Relaxed structures from a DFT study of Al(CH3)2Cl adsorbed on Al-terminated Al3Ti(110) precovered with 15.0 F per nm²

They can include metastable forms and reference structures, such as a clean host or a free molecule. Learned potentials proposed many of the starting structures, and made any amorphous part.

A slab (Al66F21Ti18), relaxed in rev-vdW-DF2 with the first 48 atoms held:
105
Lattice="10.842 0 0 -2.7105 12.9145 0 0 0 22.5" pbc="T T F"
Al 1.355 2.152 6
Al 4.066 2.152 6
Al 6.776 2.152 6
Al 9.487 2.152 6
Al -1.355 6.457 6
Al 1.355 6.457 6
Al 4.066 6.457 6
Al 6.776 6.457 6
Al -1.355 10.762 6
Al 1.355 10.762 6
Al 4.066 10.762 6
Al 6.776 10.762 6
Al 0 0 7.355
Ti 2.711 0 7.355
Al 5.421 0 7.355
Ti 8.132 0 7.355
Ti 0 4.305 7.355
Al 2.71 4.305 7.355
Ti 5.421 4.305 7.355
Al 8.132 4.305 7.355
Al 0 8.61 7.355
Ti 2.711 8.61 7.355
Al 5.421 8.61 7.355
Ti 8.131 8.61 7.355
Al 1.355 2.152 8.71
Al 4.066 2.152 8.71
Al 6.776 2.152 8.71
Al 9.487 2.152 8.71
Al -1.355 6.457 8.71
Al 1.355 6.457 8.71
Al 4.066 6.457 8.71
Al 6.776 6.457 8.71
Al -1.355 10.762 8.71
Al 1.355 10.762 8.71
Al 4.066 10.762 8.71
Al 6.776 10.762 8.71
Ti 0 0 10.066
Al 2.711 0 10.066
Ti 5.421 0 10.066
Al 8.132 0 10.066
Al 0 4.305 10.066
Ti 2.71 4.305 10.066
Al 5.421 4.305 10.066
Ti 8.132 4.305 10.066
Ti 0 8.61 10.066
Al 2.711 8.61 10.066
Ti 5.421 8.61 10.066
Al 8.131 8.61 10.066
Al 6.795 2.134 11.42
Al 1.396 2.201 11.435
Al 4.072 2.154 11.402
Al 1.351 6.473 11.388
Al 9.464 6.457 11.446
Al 1.346 10.776 11.407
Al 9.508 2.139 11.519
Al 4.058 6.417 11.477
Al 6.767 6.452 11.545
Al -1.362 10.777 11.482
Al 4.054 10.765 11.482
Al 6.769 10.765 11.551
Ti 5.473 4.218 12.642
Ti 2.673 0.035 12.737
Al 0.08 0.129 12.698
Ti 0.004 4.376 12.679
Al 5.316 8.509 12.702
Ti 2.705 8.618 12.746
Ti 8.102 8.618 12.679
Ti 5.442 12.912 12.696
Al 5.285 0.069 12.801
Al 8.158 4.193 12.762
Al 2.784 4.427 12.809
Al 0.093 8.625 12.797
F 6.609 0.105 14.043
F -1.238 8.55 14.055
Al 3.92 2.216 14.183
Al 1.352 6.465 14.155
Al 1.335 10.817 14.153
Al 6.742 10.755 14.341
F 0.614 3.184 14.414
F 7.071 8.959 14.502
F 6.359 12.516 14.537
Al 9.586 2.813 14.74
Al -1.169 5.649 14.735
Al 6.462 5.627 14.65
Al 6.44 2.983 14.788
Al 3.782 7.247 14.844
Al 1.392 1.469 14.903
Al 3.705 9.873 14.881
Al -1.051 11.709 14.866
F 8.072 6.36 15.213
F 7.979 2.2 15.361
F 5.297 10.511 15.428
F 8.217 10.982 15.382
F 5.229 1.937 15.579
F 2.694 2.459 15.649
F 2.602 6.129 15.6
F 0.019 6.678 15.58
F 5.338 6.667 15.599
F 0.066 10.506 15.574
F 2.607 11.088 15.587
F 10.498 1.567 15.678
F 9.606 4.228 15.93
F 6.591 4.347 16.018
F 1.599 0.074 16.146
F 3.743 8.571 16.157

A slab (Al66F21Ti18), relaxed in rev-vdW-DF2 with the first 48 atoms held:
105
Lattice="10.842 0 0 -2.7105 12.9145 0 0 0 22.5" pbc="T T F"
Al 1.355 2.152 6
Al 4.066 2.152 6
Al 6.776 2.152 6
Al 9.487 2.152 6
Al -1.355 6.457 6
Al 1.355 6.457 6
Al 4.066 6.457 6
Al 6.776 6.457 6
Al -1.355 10.762 6
Al 1.355 10.762 6
Al 4.066 10.762 6
Al 6.776 10.762 6
Al 0 0 7.355
Ti 2.711 0 7.355
Al 5.421 0 7.355
Ti 8.132 0 7.355
Ti 0 4.305 7.355
Al 2.71 4.305 7.355
Ti 5.421 4.305 7.355
Al 8.132 4.305 7.355
Al 0 8.61 7.355
Ti 2.711 8.61 7.355
Al 5.421 8.61 7.355
Ti 8.131 8.61 7.355
Al 1.355 2.152 8.71
Al 4.066 2.152 8.71
Al 6.776 2.152 8.71
Al 9.487 2.152 8.71
Al -1.355 6.457 8.71
Al 1.355 6.457 8.71
Al 4.066 6.457 8.71
Al 6.776 6.457 8.71
Al -1.355 10.762 8.71
Al 1.355 10.762 8.71
Al 4.066 10.762 8.71
Al 6.776 10.762 8.71
Ti 0 0 10.066
Al 2.711 0 10.066
Ti 5.421 0 10.066
Al 8.132 0 10.066
Al 0 4.305 10.066
Ti 2.71 4.305 10.066
Al 5.421 4.305 10.066
Ti 8.132 4.305 10.066
Ti 0 8.61 10.066
Al 2.711 8.61 10.066
Ti 5.421 8.61 10.066
Al 8.131 8.61 10.066
Al 6.796 2.134 11.421
Al 1.397 2.201 11.434
Al 4.073 2.154 11.402
Al 1.351 6.474 11.388
Al 9.465 6.457 11.445
Al 1.347 10.776 11.408
Al 9.509 2.139 11.518
Al 4.058 6.417 11.477
Al 6.767 6.453 11.545
Al -1.361 10.777 11.481
Al 4.055 10.765 11.482
Al 6.77 10.766 11.549
Ti 5.473 4.218 12.641
Ti 2.673 0.036 12.737
Al 0.081 0.128 12.696
Ti 0.004 4.376 12.679
Al 5.316 8.51 12.701
Ti 2.706 8.619 12.746
Ti 8.104 8.617 12.677
Ti 5.444 12.912 12.697
Al 5.285 0.068 12.802
Al 8.159 4.194 12.761
Al 2.784 4.427 12.808
Al 0.093 8.624 12.796
F 6.61 0.104 14.043
F -1.239 8.551 14.055
Al 3.92 2.216 14.183
Al 1.354 6.466 14.155
Al 1.333 10.817 14.153
Al 6.737 10.756 14.341
F 0.613 3.184 14.415
F 7.063 8.959 14.498
F 6.36 12.519 14.538
Al 6.463 5.63 14.648
Al 9.586 2.814 14.741
Al -1.169 5.651 14.734
Al 6.439 2.986 14.787
Al 3.782 7.248 14.844
Al 1.392 1.468 14.902
Al 3.702 9.874 14.881
Al -1.056 11.708 14.863
F 8.072 6.363 15.211
F 7.977 2.204 15.363
F 5.294 10.514 15.429
F 8.215 10.978 15.378
F 5.229 1.938 15.577
F 2.694 2.458 15.649
F 2.602 6.129 15.599
F 0.02 6.678 15.579
F 5.337 6.67 15.597
F 0.064 10.507 15.571
F 2.604 11.09 15.586
F 10.497 1.566 15.675
F 9.606 4.229 15.93
F 6.59 4.351 16.017
F 1.596 0.073 16.144
F 3.74 8.572 16.157

A slab (Al66F21Ti18), relaxed in rev-vdW-DF2 with the first 48 atoms held:
105
Lattice="10.842 0 0 -2.7105 12.9145 0 0 0 22.5" pbc="T T F"
Al 1.355 2.152 6
Al 4.066 2.152 6
Al 6.776 2.152 6
Al 9.487 2.152 6
Al -1.355 6.457 6
Al 1.355 6.457 6
Al 4.066 6.457 6
Al 6.776 6.457 6
Al -1.355 10.762 6
Al 1.355 10.762 6
Al 4.066 10.762 6
Al 6.776 10.762 6
Al 0 0 7.355
Ti 2.711 0 7.355
Al 5.421 0 7.355
Ti 8.132 0 7.355
Ti 0 4.305 7.355
Al 2.71 4.305 7.355
Ti 5.421 4.305 7.355
Al 8.132 4.305 7.355
Al 0 8.61 7.355
Ti 2.711 8.61 7.355
Al 5.421 8.61 7.355
Ti 8.131 8.61 7.355
Al 1.355 2.152 8.71
Al 4.066 2.152 8.71
Al 6.776 2.152 8.71
Al 9.487 2.152 8.71
Al -1.355 6.457 8.71
Al 1.355 6.457 8.71
Al 4.066 6.457 8.71
Al 6.776 6.457 8.71
Al -1.355 10.762 8.71
Al 1.355 10.762 8.71
Al 4.066 10.762 8.71
Al 6.776 10.762 8.71
Ti 0 0 10.066
Al 2.711 0 10.066
Ti 5.421 0 10.066
Al 8.132 0 10.066
Al 0 4.305 10.066
Ti 2.71 4.305 10.066
Al 5.421 4.305 10.066
Ti 8.132 4.305 10.066
Ti 0 8.61 10.066
Al 2.711 8.61 10.066
Ti 5.421 8.61 10.066
Al 8.131 8.61 10.066
Al 4.073 2.114 11.408
Al 6.776 2.138 11.44
Al 1.321 6.488 11.373
Al 9.46 6.488 11.419
Al 1.346 10.749 11.396
Al 9.495 2.15 11.532
Al 1.363 2.2 11.507
Al 4.016 6.391 11.494
Al 6.74 6.469 11.485
Al -1.361 10.759 11.475
Al 4.062 10.752 11.501
Al 6.779 10.779 11.511
Ti 5.467 4.26 12.62
Ti -0.072 4.409 12.643
Ti 8.106 8.605 12.609
Ti 8.156 0.006 12.704
Al 0.061 0.123 12.694
Al 8.132 4.356 12.701
Al 5.3 8.488 12.731
Al 2.566 4.333 12.778
Al 0.073 8.559 12.811
Ti 2.698 8.589 12.771
Ti -0.023 12.906 12.781
Al 2.609 12.879 12.768
F 6.62 0.114 14.056
F -1.316 8.533 14.053
Al 1.319 10.761 14.146
F 3.794 3.744 14.17
Al 1.334 6.376 14.155
F 6.679 8.84 14.225
Al 6.603 10.804 14.234
Al 3.874 1.842 14.342
Al 6.666 2.922 14.633
Al 6.517 5.63 14.647
F 6.392 12.559 14.6
Al 9.828 2.99 14.661
Al -1.16 5.636 14.755
Al -1.159 11.44 14.751
Al 3.742 7.24 14.877
Al 3.654 9.841 14.915
Al 1.46 1.144 14.953
F 8.215 2.202 15.198
F 8.073 6.397 15.247
F 8.107 10.668 15.231
F 5.244 10.529 15.416
F 5.342 1.996 15.451
F 0.022 10.361 15.537
F 2.615 6.054 15.596
F 5.307 6.588 15.586
F 0.033 6.69 15.569
F 2.553 11.053 15.623
F 0.008 1.92 15.7
F 2.715 2.107 15.825
F 6.643 4.264 15.917
F 9.567 4.293 16.003
F -1.378 12.654 16.122
F 3.751 8.543 16.206

A slab (Al67C2ClF21H6Ti18), relaxed in rev-vdW-DF2 with the first 48 atoms held:
115
Lattice="10.842 0 0 -2.7105 12.9145 0 0 0 27.5" pbc="T T F"
Al 1.355 2.152 6
Al 4.066 2.152 6
Al 6.776 2.152 6
Al 9.487 2.152 6
Al -1.355 6.457 6
Al 1.355 6.457 6
Al 4.066 6.457 6
Al 6.776 6.457 6
Al -1.355 10.762 6
Al 1.355 10.762 6
Al 4.066 10.762 6
Al 6.776 10.762 6
Al 0 0 7.355
Ti 2.711 0 7.355
Al 5.421 0 7.355
Ti 8.132 0 7.355
Ti 0 4.305 7.355
Al 2.71 4.305 7.355
Ti 5.421 4.305 7.355
Al 8.132 4.305 7.355
Al 0 8.61 7.355
Ti 2.711 8.61 7.355
Al 5.421 8.61 7.355
Ti 8.131 8.61 7.355
Al 1.355 2.152 8.71
Al 4.066 2.152 8.71
Al 6.776 2.152 8.71
Al 9.487 2.152 8.71
Al -1.355 6.457 8.71
Al 1.355 6.457 8.71
Al 4.066 6.457 8.71
Al 6.776 6.457 8.71
Al -1.355 10.762 8.71
Al 1.355 10.762 8.71
Al 4.066 10.762 8.71
Al 6.776 10.762 8.71
Ti 0 0 10.066
Al 2.711 0 10.066
Ti 5.421 0 10.066
Al 8.132 0 10.066
Al 0 4.305 10.066
Ti 2.71 4.305 10.066
Al 5.421 4.305 10.066
Ti 8.132 4.305 10.066
Ti 0 8.61 10.066
Al 2.711 8.61 10.066
Ti 5.421 8.61 10.066
Al 8.131 8.61 10.066
Al 1.353 2.218 11.419
Al 6.795 2.158 11.433
Al 1.302 6.514 11.397
Al 9.452 6.482 11.399
Al 1.317 10.737 11.406
Al 9.493 2.148 11.529
Al 4.07 2.165 11.468
Al 4.079 6.478 11.452
Al -1.36 10.743 11.518
Al 4.054 10.75 11.477
Al 6.769 6.47 11.585
Al 6.775 10.764 11.566
Ti 2.662 0.007 12.687
Al 0.072 0.143 12.714
Ti 5.429 4.24 12.664
Ti 0.001 4.328 12.723
Al 2.72 4.596 12.744
Ti 2.668 8.632 12.746
Ti 5.409 12.91 12.674
Al 5.27 0.023 12.761
Al 8.159 4.275 12.765
Al 5.342 8.567 12.75
Al -0.033 8.679 12.836
Ti 8.087 8.675 12.786
F 6.548 0.141 14.027
Al 9.416 6.461 14.063
Al 1.348 6.58 14.158
Al 1.249 10.857 14.202
F 2.516 1.741 14.347
Al 6.889 10.745 14.444
Al 3.944 2.952 14.493
F 6.261 12.449 14.495
Al 6.529 2.869 14.652
Al 9.615 2.859 14.695
Al 6.446 5.542 14.725
F 7.707 9.136 14.733
Al 3.801 7.228 14.839
F 0.709 3.554 14.897
Al 3.747 9.876 14.858
Al -1.077 12.023 14.988
F 8.025 2.026 15.176
F 7.987 6.392 15.252
F -0.109 6.567 15.354
F 5.414 10.366 15.446
F -0.255 1.536 15.508
F 5.204 1.975 15.528
F 2.516 6.2 15.619
F 2.63 11.061 15.588
F 8.203 11.362 15.605
F 5.274 6.539 15.681
F -0.005 10.733 15.673
Al 1.452 2.185 15.9
F 6.716 4.199 15.988
F 2.989 3.155 16.093
F 3.76 8.561 16.137
F 9.44 3.828 16.237
F 1.83 0.43 16.288
H 8.505 1.324 17.965
Cl 0.871 2.771 18.012
Al 9.511 3.688 18.048
H -0.379 6.057 18.208
H 7.283 2.508 18.478
C 8.343 2.224 18.58
H 8.744 6.043 18.654
C -1.15 5.49 18.753
H 8.502 1.935 19.631
H -0.879 5.498 19.82

A slab (Al67C2ClF21H6Ti18), relaxed in rev-vdW-DF2 with the first 48 atoms held:
115
Lattice="10.842 0 0 -2.7105 12.9145 0 0 0 27.5" pbc="T T F"
Al 1.355 2.152 6
Al 4.066 2.152 6
Al 6.776 2.152 6
Al 9.487 2.152 6
Al -1.355 6.457 6
Al 1.355 6.457 6
Al 4.066 6.457 6
Al 6.776 6.457 6
Al -1.355 10.762 6
Al 1.355 10.762 6
Al 4.066 10.762 6
Al 6.776 10.762 6
Al 0 0 7.355
Ti 2.711 0 7.355
Al 5.421 0 7.355
Ti 8.132 0 7.355
Ti 0 4.305 7.355
Al 2.71 4.305 7.355
Ti 5.421 4.305 7.355
Al 8.132 4.305 7.355
Al 0 8.61 7.355
Ti 2.711 8.61 7.355
Al 5.421 8.61 7.355
Ti 8.131 8.61 7.355
Al 1.355 2.152 8.71
Al 4.066 2.152 8.71
Al 6.776 2.152 8.71
Al 9.487 2.152 8.71
Al -1.355 6.457 8.71
Al 1.355 6.457 8.71
Al 4.066 6.457 8.71
Al 6.776 6.457 8.71
Al -1.355 10.762 8.71
Al 1.355 10.762 8.71
Al 4.066 10.762 8.71
Al 6.776 10.762 8.71
Ti 0 0 10.066
Al 2.711 0 10.066
Ti 5.421 0 10.066
Al 8.132 0 10.066
Al 0 4.305 10.066
Ti 2.71 4.305 10.066
Al 5.421 4.305 10.066
Ti 8.132 4.305 10.066
Ti 0 8.61 10.066
Al 2.711 8.61 10.066
Ti 5.421 8.61 10.066
Al 8.131 8.61 10.066
Al 1.379 2.182 11.428
Al 4.068 2.166 11.422
Al 4.05 6.435 11.401
Al 1.349 6.456 11.415
Al 9.46 6.452 11.426
Al 1.353 10.767 11.422
Al 6.789 2.17 11.454
Al 6.763 6.477 11.521
Al -1.364 10.772 11.488
Al 4.046 10.765 11.47
Al 9.482 2.148 11.556
Al 6.77 10.752 11.562
Ti 2.666 0.03 12.723
Al 0.062 0.114 12.711
Ti 5.445 4.305 12.718
Ti -0.017 4.37 12.683
Ti 2.703 8.597 12.7
Al 5.299 8.61 12.685
Ti 8.098 8.611 12.697
Ti 5.433 12.881 12.723
Al 5.272 0.052 12.79
Al 8.143 4.285 12.785
Al 2.768 4.379 12.753
Al 0.107 8.626 12.783
F 6.579 0.147 14.028
F -1.197 8.481 14.04
Al 4.105 6.486 14.148
Al 3.924 2.171 14.194
Al 1.394 6.59 14.21
Al 1.411 10.773 14.159
F 0.633 3.186 14.41
Al 6.71 10.597 14.441
F 7.212 8.848 14.566
F 6.22 12.315 14.574
Al 9.59 2.797 14.704
Al 6.428 2.973 14.818
Al -1.099 5.63 14.801
Al 6.55 5.61 14.798
Al 1.387 1.444 14.889
Al -1.042 11.677 14.853
Al 3.646 9.476 15.066
F 7.982 2.183 15.312
F 8.155 6.329 15.331
F 2.75 6.075 15.364
F 5.28 10.179 15.447
F 8.228 10.958 15.375
F 5.391 6.755 15.54
F 0.103 10.486 15.531
F 2.675 10.964 15.489
F 10.485 1.518 15.61
F 5.22 1.912 15.584
F 2.695 2.44 15.624
F 0.123 6.644 15.643
F 9.648 4.177 15.939
F 1.609 0.055 16.118
F 6.623 4.301 16.094
F 3.454 8.574 16.538
H 5.739 7.349 18.407
H 1.056 9.422 18.374
H 4.368 6.212 18.457
H 1.133 7.649 18.515
Al 3.511 8.647 18.482
Cl 4.405 10.626 18.626
C 4.748 7.169 18.854
C 1.589 8.591 18.865
H 4.906 7.028 19.935
H 1.378 8.669 19.943

A slab (Al67C2ClF21H6Ti18), relaxed in rev-vdW-DF2 with the first 48 atoms held:
115
Lattice="10.842 0 0 -2.7105 12.9145 0 0 0 27.5" pbc="T T F"
Al 1.355 2.152 6
Al 4.066 2.152 6
Al 6.776 2.152 6
Al 9.487 2.152 6
Al -1.355 6.457 6
Al 1.355 6.457 6
Al 4.066 6.457 6
Al 6.776 6.457 6
Al -1.355 10.762 6
Al 1.355 10.762 6
Al 4.066 10.762 6
Al 6.776 10.762 6
Al 0 0 7.355
Ti 2.711 0 7.355
Al 5.421 0 7.355
Ti 8.132 0 7.355
Ti 0 4.305 7.355
Al 2.71 4.305 7.355
Ti 5.421 4.305 7.355
Al 8.132 4.305 7.355
Al 0 8.61 7.355
Ti 2.711 8.61 7.355
Al 5.421 8.61 7.355
Ti 8.131 8.61 7.355
Al 1.355 2.152 8.71
Al 4.066 2.152 8.71
Al 6.776 2.152 8.71
Al 9.487 2.152 8.71
Al -1.355 6.457 8.71
Al 1.355 6.457 8.71
Al 4.066 6.457 8.71
Al 6.776 6.457 8.71
Al -1.355 10.762 8.71
Al 1.355 10.762 8.71
Al 4.066 10.762 8.71
Al 6.776 10.762 8.71
Ti 0 0 10.066
Al 2.711 0 10.066
Ti 5.421 0 10.066
Al 8.132 0 10.066
Al 0 4.305 10.066
Ti 2.71 4.305 10.066
Al 5.421 4.305 10.066
Ti 8.132 4.305 10.066
Ti 0 8.61 10.066
Al 2.711 8.61 10.066
Ti 5.421 8.61 10.066
Al 8.131 8.61 10.066
Al 1.328 2.205 11.425
Al 6.779 2.161 11.401
Al 1.303 6.492 11.373
Al 1.321 10.726 11.377
Al 4.057 2.139 11.472
Al 9.476 2.156 11.533
Al 4.069 6.464 11.472
Al 9.444 6.494 11.508
Al -1.374 10.748 11.501
Al 4.063 10.745 11.539
Al 6.764 10.791 11.483
Al 6.758 6.456 11.576
Ti 8.118 0.002 12.684
Al 0.024 0.082 12.701
Ti 5.365 4.194 12.685
Ti -0.075 4.327 12.729
Al 2.65 4.566 12.742
Al 0.047 8.74 12.741
Ti 8.083 8.66 12.734
Ti -0.072 12.9 12.682
Al 2.54 12.855 12.734
Al 8.071 4.25 12.797
Ti 2.68 8.609 12.755
Al 5.398 8.542 12.851
F 6.47 0.493 14.034
Al 1.211 6.584 14.113
Al 1.249 10.855 14.191
F 2.437 1.654 14.339
Al 9.138 6.423 14.288
Al 6.582 10.661 14.298
Al 6.407 2.471 14.545
Al 3.832 2.932 14.524
F 6.024 12.356 14.547
F 8.622 8.147 14.614
Al 9.552 2.846 14.716
Al 3.748 7.093 14.826
F 0.611 3.465 14.9
Al 6.28 5.189 14.914
Al -1.231 11.829 14.864
Al 3.658 9.741 14.968
F 8.012 1.969 15.192
F -0.229 6.55 15.345
F 10.485 1.445 15.449
F 8.071 10.97 15.377
F 4.977 1.826 15.505
F 7.818 5.994 15.497
F 2.369 6.147 15.556
F 5.287 10.286 15.574
F -0.087 10.632 15.588
F 2.555 10.977 15.65
F 5.127 6.318 15.757
Al 1.35 2.027 15.868
F 2.842 3.071 16.102
F 6.5 3.833 16.065
F 1.654 0.232 16.189
F 3.671 8.393 16.189
F 9.39 3.752 16.294
H 8.342 1.261 17.996
Cl 0.777 2.506 18.012
Al 9.479 3.559 18.1
H -0.264 5.863 18.271
C 8.243 2.154 18.633
H 7.2 2.5 18.557
C -1.055 5.335 18.827
H 8.874 5.949 18.762
H 8.408 1.835 19.674
H -0.757 5.309 19.886

A slab (Al67C2ClF21H6Ti18), relaxed in rev-vdW-DF2 with the first 48 atoms held:
115
Lattice="10.842 0 0 -2.7105 12.9145 0 0 0 27.5" pbc="T T F"
Al 1.355 2.152 6
Al 4.066 2.152 6
Al 6.776 2.152 6
Al 9.487 2.152 6
Al -1.355 6.457 6
Al 1.355 6.457 6
Al 4.066 6.457 6
Al 6.776 6.457 6
Al -1.355 10.762 6
Al 1.355 10.762 6
Al 4.066 10.762 6
Al 6.776 10.762 6
Al 0 0 7.355
Ti 2.711 0 7.355
Al 5.421 0 7.355
Ti 8.132 0 7.355
Ti 0 4.305 7.355
Al 2.71 4.305 7.355
Ti 5.421 4.305 7.355
Al 8.132 4.305 7.355
Al 0 8.61 7.355
Ti 2.711 8.61 7.355
Al 5.421 8.61 7.355
Ti 8.131 8.61 7.355
Al 1.355 2.152 8.71
Al 4.066 2.152 8.71
Al 6.776 2.152 8.71
Al 9.487 2.152 8.71
Al -1.355 6.457 8.71
Al 1.355 6.457 8.71
Al 4.066 6.457 8.71
Al 6.776 6.457 8.71
Al -1.355 10.762 8.71
Al 1.355 10.762 8.71
Al 4.066 10.762 8.71
Al 6.776 10.762 8.71
Ti 0 0 10.066
Al 2.711 0 10.066
Ti 5.421 0 10.066
Al 8.132 0 10.066
Al 0 4.305 10.066
Ti 2.71 4.305 10.066
Al 5.421 4.305 10.066
Ti 8.132 4.305 10.066
Ti 0 8.61 10.066
Al 2.711 8.61 10.066
Ti 5.421 8.61 10.066
Al 8.131 8.61 10.066
Al 1.381 2.188 11.397
Al 4.069 2.174 11.432
Al -1.353 6.455 11.436
Al 1.36 6.468 11.365
Al 4.092 6.471 11.438
Al 6.779 6.462 11.394
Al 1.365 10.766 11.398
Al 9.502 2.131 11.544
Al 6.806 2.15 11.514
Al 6.751 10.723 11.5
Al -1.356 10.77 11.462
Al 4.059 10.782 11.568
Al 0.162 0.037 12.718
Ti 2.739 0.004 12.702
Al 5.343 0.121 12.705
Ti -0.015 4.347 12.729
Al 8.177 4.374 12.738
Al 5.428 8.526 12.725
Al 0.175 8.631 12.702
Ti 8.066 0.008 12.757
Ti 5.474 4.254 12.753
Al 2.59 4.425 12.788
Ti 2.781 8.539 12.771
Ti 8.123 8.632 12.775
F 3.886 4.571 14.033
Al 6.892 6.428 14.044
Al 1.352 6.577 14.049
F -1.087 8.523 13.979
Al 1.389 2.244 14.099
Al 1.536 10.676 14.09
F 7.023 12.493 14.104
Al 7.158 10.611 14.428
Al 6.643 1.717 14.592
F 5.915 3.314 14.556
F 7.473 0.143 14.76
Al 9.73 3.05 14.825
Al 4.009 9.9 14.769
Al -1.012 5.657 14.88
F 7.549 8.971 14.914
Al -0.794 11.839 14.948
Al 3.667 0.954 15.007
Al 3.833 7.191 15.031
F 5.551 6.565 15.248
F 8.247 6.424 15.311
F 5.587 10.664 15.308
F 2.714 2.435 15.424
F 8.149 2.393 15.4
F 0.237 10.418 15.421
F 0.064 1.864 15.489
F 2.833 11.072 15.469
F 0.227 6.734 15.609
F 8.482 11.223 15.599
F 5.286 1.209 15.755
F 9.669 4.345 16.141
F 4.129 8.666 16.106
F 3.184 6.157 16.301
F 0.022 12.862 16.272
H 1.533 3.689 17.417
Cl 5.107 4.027 17.599
Al 3.421 5.338 18.05
C 1.711 4.399 18.24
H 0.859 5.098 18.271
H 4.848 7.383 18.731
C 3.931 6.905 19.111
H 3.139 7.671 19.124
H 1.678 3.814 19.174
H 4.127 6.628 20.159

A slab (Al67C2ClF21H6Ti18), relaxed in rev-vdW-DF2 with the first 48 atoms held:
115
Lattice="10.842 0 0 -2.7105 12.9145 0 0 0 27.5" pbc="T T F"
Al 1.355 2.152 6
Al 4.066 2.152 6
Al 6.776 2.152 6
Al 9.487 2.152 6
Al -1.355 6.457 6
Al 1.355 6.457 6
Al 4.066 6.457 6
Al 6.776 6.457 6
Al -1.355 10.762 6
Al 1.355 10.762 6
Al 4.066 10.762 6
Al 6.776 10.762 6
Al 0 0 7.355
Ti 2.711 0 7.355
Al 5.421 0 7.355
Ti 8.132 0 7.355
Ti 0 4.305 7.355
Al 2.71 4.305 7.355
Ti 5.421 4.305 7.355
Al 8.132 4.305 7.355
Al 0 8.61 7.355
Ti 2.711 8.61 7.355
Al 5.421 8.61 7.355
Ti 8.131 8.61 7.355
Al 1.355 2.152 8.71
Al 4.066 2.152 8.71
Al 6.776 2.152 8.71
Al 9.487 2.152 8.71
Al -1.355 6.457 8.71
Al 1.355 6.457 8.71
Al 4.066 6.457 8.71
Al 6.776 6.457 8.71
Al -1.355 10.762 8.71
Al 1.355 10.762 8.71
Al 4.066 10.762 8.71
Al 6.776 10.762 8.71
Ti 0 0 10.066
Al 2.711 0 10.066
Ti 5.421 0 10.066
Al 8.132 0 10.066
Al 0 4.305 10.066
Ti 2.71 4.305 10.066
Al 5.421 4.305 10.066
Ti 8.132 4.305 10.066
Ti 0 8.61 10.066
Al 2.711 8.61 10.066
Ti 5.421 8.61 10.066
Al 8.131 8.61 10.066
Al 6.78 2.154 11.39
Al 4.08 6.485 11.393
Al 6.775 6.476 11.419
Al -1.353 10.765 11.384
Al 1.355 10.755 11.434
Al 4.079 10.764 11.405
Al 1.338 2.124 11.495
Al 4.065 2.155 11.472
Al 9.482 2.184 11.546
Al 1.363 6.435 11.544
Al -1.332 6.459 11.532
Al 6.805 10.773 11.458
Ti -0.066 4.309 12.747
Al 2.854 4.342 12.723
Ti 5.436 4.315 12.705
Al 8.04 4.422 12.697
Al 0.034 8.68 12.732
Ti 2.686 8.651 12.729
Al -2.694 12.877 12.709
Al 2.896 12.893 12.724
Ti 5.492 12.892 12.711
Ti 2.693 0.02 12.781
Ti 8.181 8.549 12.767
Al 5.283 8.671 12.752
F 6.564 8.789 14.005
Al -1.311 10.745 14.024
F 1.615 12.806 13.981
Al 6.918 2.066 14.07
F 1.571 3.891 14.127
Al 4.099 6.54 14.105
Al 4.106 10.821 14.209
Al 1.715 2.008 14.442
Al 9.341 6.087 14.535
Al 9.401 1.317 14.72
F -0.714 4.481 14.737
F 8.643 7.705 14.657
Al 1.601 7.366 14.812
Al 1.626 9.978 14.831
Al 6.599 11.597 14.808
F 2.131 0.379 14.925
Al 4.616 3.232 14.946
Al 6.372 5.256 14.986
F 0.133 2.083 15.346
F 0.029 10.708 15.304
F 8.168 10.779 15.266
F 5.637 1.801 15.418
F 0.021 6.701 15.384
F 8.23 2.465 15.458
F 2.779 6.196 15.507
F 5.421 6.73 15.458
F 3.049 2.635 15.6
F 5.388 10.558 15.625
F 2.815 11.072 15.606
F 7.981 5.574 15.747
F 9.538 0.026 16.05
F 1.509 8.67 16.126
F 5.459 4.243 16.273
H 1.54 4.575 17.075
H 0.155 5.361 17.875
C 0.909 4.566 17.977
H 8.408 3.173 18.118
Cl 1.466 1.172 18.345
H 8.767 1.438 18.337
Al 0.107 2.813 18.273
C 9.067 2.454 18.628
H 1.567 4.833 18.819
H 8.874 2.551 19.71
